[r2SCAN] P42/nmc-phase HfO2 whose cation sites are 3.12% Pb and whose O sites are 1.56% vacant, the vacancies compensating the dopant, stress-free, Hf31PbO63 SQS supercell, one configuration (remark: the same calculation in r2SCAN+rVV10 missed its lab check; the tetragonal cell is distorted, and is tetragonal only on average): energy relative to the polar Pca21 phase = 60.2 meV per formula unit
[transition-state theory on rev-vdW-DF2//r2SCAN+rVV10] amorphous SiO2 surface bearing 4.1 OH groups per nm², reaction O-H* + HfCp(NMe2)3 → O-Hf(C5H5)(NMe2)2* + HNMe2 (HfCp(NMe2)3 = (cyclopentadienyl)tris(dimethylamido)hafnium) at a full inhibitor layer of trimethoxy(phenyl)silane (bound by SiPh(OMe)3 + H* → SiC8H11O2* + CH4O; 2.1 per nm²), less one molecule per cell,, 1.45 nm² surface unit cell, gas-phase pressure of 10 Pa (remark: not checked against measurements; one patch of a glass that a learned potential made; the reference layer relaxed to a lower form; the slab has a lower form; with estimated vibrations): Arrhenius activation energy of the reaction from the adsorbed state (250 °C) = 0.29 eV, log10 of the rate constant of the reaction from the adsorbed state in s⁻¹ (250 °C) = 9.2, log10 of the reverse rate constant in s⁻¹ (250 °C) = 9.0, log10 of the reaction probability per collision (250 °C) = -1.4
[HSE06 (partly with r2SCAN force constants) + T-matrix and Boltzmann transport] α-gallium sesquioxide, Y_Ga center, neutral defects at 1e20 cm⁻³ (remark: the same calculation in r2SCAN missed its lab check): mean phonon-defect scattering rate (1.5 THz) = 0.91 ns⁻¹, mean phonon-defect scattering rate (2 THz) = 3.5 ns⁻¹, mean phonon-defect scattering rate (3 THz) = 53 ns⁻¹, mean phonon-defect scattering rate (4 THz) = 80 ns⁻¹, mean phonon-defect scattering rate (6 THz) = 39 ns⁻¹, mean phonon-defect scattering rate (8 THz) = 90 ns⁻¹
[transition-state theory on optB88-vdW//r2SCAN+rVV10 (no better than guessing on published processes)] bare copper(111) versus amorphous Al2O3, OH coverage 7.2 nm⁻², initial uptake of tetrakis(tert-butoxo)hafnium with no inhibitor, at 10 Pa precursor (remark: r2SCAN+rVV10 missed its lab check on sticking probabilities; first steps on ideal surfaces, not a film's selectivity; one patch of a glass that a learned potential made; the limits are for a further step that takes 1 s or no time; the slab has a lower form; this approach missed its lab check on selectivity; uptake on Al2O3 is rough): lower limit of log10 of the uptake rate on Cu(111) over that on Al2O3 (250 °C) = -4.0, lower limit of log10 of the uptake rate on Cu(111) over that on Al2O3 (350 °C) = -6.5, upper limit of log10 of the uptake rate on Cu(111) over that on Al2O3 (250 °C) = -1.0, upper limit of log10 of the uptake rate on Cu(111) over that on Al2O3 (350 °C) = -2.1
[r2SCAN with HSE06 band edges + a polaron self-interaction correction] tetragonal magnesium difluoride, Zn_Mg center (remark: the host's gap may be too narrow): transition level above valence band (+1/0) = 2.14 eV, transition level below conduction band (+1/0) = 7.33 eV
[r2SCAN-D4/SMD//B3LYP-D4] Ga(OH)2(H2O)-AsH2 + H2O2 reaction in water (Ga–As bond oxidation, cluster model of GaAs), 4 extra explicit H2O, [etchant] = 1 M, multistep oxidation pathway (remark: this method missed its lab check; the metal has fewer neighbors than in many solids, so may react far more easily than its film; the metal may hold too few waters; ωB97M-V's barriers on metals are below measured ones): Gibbs energy barrier at 25 °C (largest rise from the reactants or any minimum reached first) = 57.7 kJ/mol, log10 of the Eyring rate per bond in s⁻¹ (25 °C, 1 mol/L of etchant) = 2.7
[HSE06] elemental silicon, O_i–In_Si pair, charge 0, spin 1/2, about Cs symmetry, nucleus: O with 2 Si at 1.62 to 1.64 Å, part of the defect, 1.62 Å from the atom with the most spin: isotropic ¹⁷O hyperfine coupling a = -37.7 MHz, axial ¹⁷O hyperfine coupling b (A∥ = a + 2b) = -7.95 MHz, quadrupole coupling eQVzz/h of ¹⁷O = -5.14 MHz, field-gradient asymmetry η = 0.43, net spin on the atom (in its Voronoi cell) = 0.055 electrons, net s spin on the atom (in its PAW sphere) = 0.004 electrons
[rev-vdW-DF2] CH3CH2C(O)CHCHCHCH on Ru(0001) (remark: this method missed its lab check): formation energy (against CH4(g), H2O(g) and H2(g)) = 4.79 eV
[HSE06 on r2SCAN+rVV10 geometries] polar orthorhombic (Pca21) Hf0.5Zr0.5O2 with Ge on 6.25% of the cation sites and uncompensated vacancies on 1.56% of the O sites, stress-free, one quasi-random Hf15Zr15Ge2O63 cell, uniform polarization reversal with oxygen crossing the cation planes, through Pbcm (remark: not checked against measurements): switching barrier = 176.3 meV per formula unit
[HSE06 ΔSCF on r2SCAN geometries] amorphous InGaZnO4 (cooled at 3 K/ps), Ga atom (neighbours O at 1.83, 1.86, 1.87 and 1.90 Å; nearest metal Zn at 3.16 Å; 2.92 Å from the defect) at interstitial H (charge +1; as a hydroxyl; nearest metals Ga at 2.4 Å, In at 2.6 Å, Zn at 2.7 Å, Zn at 2.7 Å and Ga at 2.9 Å) (remark: not checked against measurements; a learned potential made the glass; without the cell's charged background, about 0.2 eV higher per unit of positive charge): core-level Ga 2p binding-energy shift (relative to its element's mean in the defect-free film) = 0.10 eV
[LDA] bilayer of WSSe (S-W-Se from the bottom) on MoSSe (S-Mo-Se from the bottom) sliding from AbA BaB to AbA CbC stacking, stacking listed bottom to top, anions in uppercase, layers strained to a common in-plane lattice constant (remark: not checked against measurements; the LDA lacks long-range dispersion): interlayer binding energy (in AbA BaB stacking) = 13.21 meV/Å²
[ωB97X-D3(BJ)] gaseous In(dmp), name: (3-dimethylaminopropyl)indium: In-C distance (center to ligand) = 2.253 Å, In-N distance = 2.526 Å, C-In-N angle = 76 degrees
[r2SCAN] centrosymmetric orthorhombic (Pbcn) HfO2 with Ga dopants on 12.5% and Ta dopants on 12.5% of the metal sites, stress-free, Hf24Ga4Ta4O64 SQS supercell, one configuration (remark: not checked against measurements): energy relative to the polar Pca21 phase = -35.6 meV per formula unit
[RPBE] B at the Σ5 symmetric tilt grain boundary with [001] tilt axis and (210) GB plane in bcc Mo, solute coverage of one atom per 0.89 nm² (remark: the same calculation in r2SCAN missed its lab check): segregation energy from an interstitial site in bulk Mo (negative if bound) (most stable site) = -3.00 eV
[HSE06 ΔSCF on r2SCAN geometries] ordered Hf0.5Zr0.5O2 in Pc, No. 7, Au_Hf center, polar orthorhombic phase, Hf and Zr in alternate (001) planes, charge -3, atom: Zr with 7 O at 2.04 to 2.31 Å and 1 Au at 2.84 Å, 2.8 Å from the defect (remark: such values missed their lab check, which had only other elements): core-level Zr 3d binding-energy shift (relative to the perfect crystal) = -0.62 eV
[r2SCAN + transition-state theory with r2SCAN vibrations] surface Si vacancy on Sc/Si-terminated ScSi(010) (CrB structure), lowest-energy termination, no surface reconstruction (remark: this method missed its lab check on pure metals' adatoms; uses lower magnetic states in which it wasn't relaxed): log10 of the defect's own diffusion coefficient in cm²/s at 300 °C (across [001]) = -28.8, log10 of the surface mass-transport diffusivity δD in cm³/s at 100 °C (across [001], stoichiometric crystal) = -75.2, log10 of the surface mass-transport diffusivity δD in cm³/s at 300 °C (across [001], stoichiometric crystal) = -51.6, log10 of the surface mass-transport diffusivity δD in cm³/s at 400 °C (across [001], stoichiometric crystal) = -45.1